{"formula": "HfIrO8Ru2", "sg": "C2/m", "case": "uniaxially strained by +2.4% along [100]", "xc": "LDA", "density of states within about 0.4 eV of the Fermi level [states/eV per atom]": 0.661}
{"formula": "Al6C10Hf3Ta3", "sg": "P-3m1", "xc": "r²SCAN", "density of states within about 0.4 eV of the Fermi level [states/eV per atom]": 0.163}
{"formula": "MoReTe4", "case": "nanosheet", "xc": "r²SCAN", "density of states within about 0.2 eV of the Fermi level [states/eV per atom]": 0.334}
{"formula": "Cu4PtNi2Al", "sg": "R-3m", "xc": "EAM (force field)", "lowest optical phonon at the zone centre (negative if imaginary) [cm⁻¹]": 83.77}
{"formula": "ordered Hf0.5Zr0.25Ti0.25O2", "sg": "I-42m", "xc": "PBEsol", "static permittivity": 51.7}
{"formula": "magnesium aluminum oxide (MgAl2O4)", "sg": "Imma", "xc": "SCAN", "remark": "doubtful: it includes the strain energy of another functional's geometry", "energy relative to the R3m structure [meV/atom]": -9.79}
{"formula": "In6NP3Sb2", "sg": "P3m1", "case": "-2.4% uniaxial strain along [1-100], other dimensions held", "xc": "PET-OMat-S (machine-learned potential)", "energy relative to the unstrained cell [meV/atom]": 3.781, "uniaxial stress, positive in tension [GPa]": -1.859}
{"formula": "ScGaN2", "sg": "R-3m", "xc": "optB88-vdW", "volume [Å³/atom]": 10.6}
{"formula": "BBi2In", "sg": "R3m", "xc": "PBEsol", "energy of formation [eV/atom]": 0.55}
{"formula": "CoMnNi2", "sg": "Pmmm", "case": "(001)-plane biaxial strain: -1.6%", "xc": "PBEsol", "remark": "not the ground state; doubtful", "shortest distance from Ni to its first shell of neighbours [Å]": 2.430}
{"formula": "cubic antiperovskite ClNa3O", "case": "(001)-plane biaxial strain: -2%", "xc": "LDA", "remark": "without LO-TO splitting", "top optical phonon [cm-1]": 501}
{"formula": "Fe6PdPt", "sg": "P4/mmm", "xc": "EAM (force field)", "lowest optical phonon at the zone centre (negative if imaginary) [cm⁻¹]": 98.50}
{"formula": "CuMoTi", "sg": "F-43m", "xc": "MACE-MPA-0 (machine-learned potential)", "energy of formation [eV/atom]": 0.95}
{"formula": "HfSeTe", "case": "nanosheet, biaxial strain ε_∥ = +6%", "xc": "HSE06", "calculated smallest direct gap [eV]": 1.563}
{"formula": "TaNbN2", "sg": "C2", "xc": "PET-OMat-S+D3(BJ) (machine-learned potential)", "shear modulus (Hill average) [GPa]": 229.4, "Young's modulus (Hill average) [GPa]": 564.2, "Poisson's ratio (Hill average)": 0.230, "longitudinal speed of sound in a polycrystal [km/s]": 7.509, "transverse speed of sound in a polycrystal [km/s]": 4.446, "elastic Debye temperature [K]": 663.3}
{"formula": "ordered In0.75Al0.25P", "sg": "P-4m2", "xc": "GFN1-xTB (tight binding)", "volume [Å³/atom]": 25.1}